DFT results

r2SCAN meta-GGA gives Li2HfN2 (space group P-3m1, no. 164) a shear modulus μ of 129 GPa and a Young's modulus of elasticity of 298 GPa.
r2SCAN meta-GGA gives Ba2ScGaSe5 (space group Cmc21, no. 36) a shear modulus μ of 21 GPa and a Young's modulus of elasticity of 54 GPa.
DFT (PBEsol) predicts that TiMoC2 (space group R-3m, no. 166) has a shear modulus μ of 201 GPa and a Young's modulus of elasticity of 499 GPa.
r²SCAN+rVV10 gives Ca3MoO6 (space group P21/c, no. 14) a shear modulus μ of 69 GPa and a Young's modulus of elasticity of 176 GPa.
r²SCAN+U gives NiCr2O7 (space group Pa-3, no. 205) a shear modulus μ of 25 GPa and a Young's modulus of elasticity of 62 GPa.
r²SCAN+rVV10 gives Ba5Bi2O2 (space group P4/mmm, no. 123) a shear modulus μ of 17 GPa and a Young's modulus of elasticity of 46 GPa.
r2SCAN meta-GGA gives Li6Zn6V5SbO24 (space group P1, no. 1) a shear modulus μ of 23 GPa and a Young's modulus of elasticity of 63 GPa.
r²SCAN+rVV10 gives TmI3 (space group Cmcm, no. 63) a shear modulus μ of 8 GPa and a Young's modulus of elasticity of 21 GPa.
r2SCAN meta-GGA gives SrCa3Hf4O12 (space group Pmc21, no. 26) a shear modulus μ of 100 GPa and a Young's modulus of elasticity of 250 GPa.
r2SCAN meta-GGA predicts that Rb3ThSbO6 (space group R-3c, no. 167) has a shear modulus μ of 26 GPa and a Young's modulus of elasticity of 65 GPa.
r²SCAN+rVV10 gives Nb2CSe2 (space group P63mc, no. 186) a shear modulus μ of 46 GPa and a Young's modulus of elasticity of 114 GPa.
r2SCAN meta-GGA gives V2S (space group P4/nmm, no. 129) a shear modulus μ of 50 GPa and a Young's modulus of elasticity of 119 GPa.
r2SCAN meta-GGA predicts that InRe3N6 (space group P6322, no. 182) has a shear modulus μ of 104 GPa and a Young's modulus of elasticity of 267 GPa.
r2SCAN meta-GGA gives Er2MgNi2 (space group R-3, no. 148) a shear modulus μ of 25.8 GPa and a Young's modulus of elasticity of 69.2 GPa.
r²SCAN+U gives Cu2NiMn3O8 (space group C2/m, no. 12) a shear modulus μ of 38 GPa and a Young's modulus of elasticity of 102 GPa.
r2SCAN meta-GGA gives ZnBeF4 (space group P3121, no. 152) a shear modulus μ of 6 GPa and a Young's modulus of elasticity of 17 GPa.
r2SCAN meta-GGA predicts that Ta49Ni11Si12 (space group P422, no. 89) has a shear modulus μ of 120 GPa and a Young's modulus of elasticity of 306 GPa.
r²SCAN+rVV10 predicts that Hf3ZrS8 (space group R-3m, no. 166) has a shear modulus μ of 34 GPa and a Young's modulus of elasticity of 82 GPa.
r2SCAN meta-GGA predicts that Mg3Ni2 (space group P21/m) has a shear modulus μ of 25 GPa and a Young's modulus of elasticity of 68 GPa.
r2SCAN meta-GGA predicts that IrPd2B (space group Pnma, no. 62) has a shear modulus μ of 47 GPa and a Young's modulus of elasticity of 133 GPa.
r2SCAN meta-GGA gives K4Ga2O3(O2)2 (space group P-1, no. 2) a shear modulus μ of 21 GPa and a Young's modulus of elasticity of 52 GPa.
r²SCAN+rVV10 gives LuCdAsSe (space group P63mc, no. 186) a shear modulus μ of 24 GPa and a Young's modulus of elasticity of 65 GPa.
r2SCAN meta-GGA predicts that Fe2Pt5 (space group C2/c, no. 15) has a shear modulus μ of 68 GPa and a Young's modulus of elasticity of 185 GPa.
r2SCAN meta-GGA predicts that PdAl4F15 (space group P-1) has a shear modulus μ of 56 GPa and a Young's modulus of elasticity of 122 GPa.